SiSn (space group Pmm2), carbon substituting for tin (site 4 of 6), x_C = 8.33%
functional: HISS
calculated maximum gap around the Fermi energy: 0.594 eV
calculated energy separation between the highest filled and lowest empty states: 0.594 eV

Mg2In9Ga (space group P4/mmm), Cd substituting for Mg, 1 in 4
functional: PBEsol
density of states within about 0.4 eV of the Fermi energy: 0.420 states/eV per atom

Zr<sub>2</sub>In (space group P6<sub>3</sub>/mmc), neutral hydrogen in an interstitial position, 36-atom supercell, Zr-rich conditions
functional: r2SCAN+D3(BJ)
remark: doubtful: it includes the strain energy of another functional's geometry
defect formation energy: -0.5 eV

Rh<sub>2</sub>Pt<sub>3</sub>(1 0 1) surface (space group I4/mmm), 8.1 Å slab
functional: vdW-DF2
vacuum work function: 5.5 eV